DFT results

With r2SCAN+rVV10, we obtain for Fm-3m Al(111) on Cm ScAl3N4(010) [wurtzite (11-20)] a shortest nearest-neighbor distance across the interface of 1.90 angstrom and an interface dipole of 1.33 eV.